Computed values

compound	space group	functional	result
Ba3SnO4	Pmn21	r2SCAN	formation energy relative to the convex hull 74 meV/atom; cohesion energy 5.05 eV per atom; mass density 6.10 g/cm3; ΔHf (incl. SOC) -2.452 eV per atom
BaYCuSe3	Cmcm	r2SCAN+rVV10	formation energy relative to the convex hull 0.0 meV/atom; cohesion energy 4.99 eV per atom; mass density 5.73 g/cm3